Within a fit to the RPA's screening (on r2SCAN's bands), Ba3Si4P6 [P21/m, No. 11] is found to have an inverse screening length μ of 1.23 Å⁻¹.